First-principles data

bare Ni(111), ordered monolayer of the carboxylic acid C12H24O2 (R-COOH → RCOO* + ½ H2, R = undecyl), 5.5 molecules per nm², 2 per cell by BEEF-vdW on rev-vdW-DF2 geometries (remark: not checked against measurements; uncertain by about 0.2 μB) → spin moment of the ferromagnetic slab after coating minus that before 0.2 μB per molecule